## GaN [P4₂/mnm, #136]
GW (G0W0@r2SCAN) results
theoretical maximum gap around the Fermi energy: 3.247 eV
theoretical highest occupied to lowest unoccupied eigenvalue gap: 3.247 eV
experiment: GaN (P63mc): band gap 3.4 eV (bulk)

## Pt₃Cu₂In [Cmmm, #65], (010) face, 6.0 Å film
DFT-r2SCAN results
density of states N(E) averaged over approximately EF ± 0.2 eV: 0.443 states/eV per atom

## Hf4ZrS5Se5 [Cm]
vdW-DF-C09 results
remark: doubtful
average electron effective mass: 0.55 m₀

## Ti₂Al₃ [I4/mmm, #139], (100) face, 4.2 Å film
DFT-PBEsol results
density of states N(E) averaged over approximately EF ± 0.2 eV: 1.072 states/eV per atom

## red lead (Pb₃O₄), Pb-site Cu (CuPb) (3-fold site), 1 in 12
DFT-r2SCAN results
total spin magnetic moment of the cell: 1 μB
highest spin magnetic moment among all atomic sites: 0.637 μB

## Pd₃Rh₄PtAg₄ [Cm, #8]
DFT-r2SCAN results
average distance d_avg from Pt to the 12 nearest atoms: 2.769 angstrom
average distance d_avg from Pd to the 12 nearest atoms: 2.768 angstrom

## PtAgBi₂ [P3̄m1, #164]
DFT-PBEsol results
lowest zone-center optical phonon frequency (negative if imaginary): 75.56 cm-1

## Y₃Ag₂Si₄ [C2/m, #12], neutral Y vacancy (VY) (site 1 of 2), 27-atom cell, from the pure elements
DFT-PBEsol results
defect formation energy: 3.85 eV